{"formula": "Zn9Cu2Ca", "sg": "#191", "case": "In_Zn (8-fold site), 1 in 27", "xc": "r2SCAN-L", "density of states within about 0.4 eV of the Fermi energy [states/eV per atom]": 0.250}
{"formula": "YCu2Sb2S2O4", "sg": "I4/mmm", "xc": "HSE06+D3(BJ)", "density of states within about 0.4 eV of the Fermi energy [states/eV per atom]": 0.196}